Crystal & Case & Functional & Remark & Isotropic component of the ¹⁷O hyperfine tensor [MHz] & ¹⁷O hyperfine principal value (smallest in magnitude) [MHz] & Intermediate-magnitude principal value of the ¹⁷O hyperfine tensor [MHz] & ¹⁷O hyperfine coupling A$_{zz}$ (largest-magnitude principal value) [MHz] \\
\hline
amorphous indium gallium zinc oxide with an atomic ratio of In:Ga:Zn = 4:2:3 & O atom (neighbours Ga at 1.82 Å (which has 2 O), Zn at 1.97 Å (4 O), In at 2.10 Å (5 O); 2.95 Å from the defect) at an O vacancy holding one H (charge 0; as H on metal; the missing O was bonded to 1 In, 1 Ga and 1 Zn; nearest metals Ga at 2.1 Å, Zn at 2.2 Å, In at 2.5 Å, Zn at 3.0 Å and Zn at 3.5 Å) & r²SCAN & not checked against measurements; a learned potential made the glass; it may ionize in a larger cell; this form is never the stable one in HSE06 & -59.6 & -45.3 & -46.3 & -87.3 \\
amorphous indium gallium zinc oxide with an atomic ratio of In:Ga:Zn = 2:1:1 & O atom (neighbours Ga at 1.92 Å (which has 4 O), Zn at 2.13 Å (4 O), Zn at 2.13 Å (4 O), In at 2.28 Å (4 O); 4.52 Å from the defect) at an O vacancy (charge +1; the missing O was bonded to 2 In, 1 Ga and 1 Zn; nearest metals Ga at 2.2 Å, Zn at 2.2 Å, In at 2.4 Å, In at 2.7 Å and In at 3.2 Å) & HSE06 on r²SCAN geometries & not checked against measurements; a learned potential made the glass; this form is never the stable one in HSE06 & -63.2 & -54.3 & -54.5 & -80.7 \\